BaLaO in P4/nmm, (203) surface
functional: r2SCAN
surface energy γ: 0.45 J m-2

BaAg$_2$SnS$_4$ in I222
functional: a calculation of effective masses (r²SCAN on HSE06's structure, without spin-orbit coupling)
lightest principal electron mass: 0.23 m_e
m*$_e$ along the heaviest axis: 0.46 m_e
electron density-of-states effective mass: 0.31 m_e
interband spacing to the next-higher band at the electron band edge: 1.84 eV
smallest vertical gap to the next band up among states near the conduction band edge: 1.65 eV
energy separation between the CBM and the opposite-spin conduction band edge: 0.00 eV